Computed values

When an extra Li atom in amorphous Ta50N32O18 (relaxed from the largest voids, mean over sites) is calculated with DFT-r2SCAN (remark: a learned potential made the glass), the net atomic charge of Li from Bader analysis, saddle point of the easiest hop is 0.88 e, the Bader atomic volume of Li at the saddle point of the lowest-barrier jump is 3.0 Å^3, the magnetic moment of Li at the saddle point of the lowest-barrier hop is 0 μB and the closest-atom distance from Li at the transition state of the lowest-barrier diffusion hop is 1.80 Å. When Li migration by the interstitial mechanism in MoN (Pnma) (axes b < c < a) is calculated with DFT-r2SCAN, the Bader charge of Li in the lowest-energy configuration is 0.78 e, the Li magnetic moment in the lowest-energy configuration is 0 μB, the ΔV_rel (ground state) is 6.6 Å^3, the minimum Li-N distance in the ground state is 1.74 Å and the minimum Li-Mo distance in the ground state is 2.25 Å.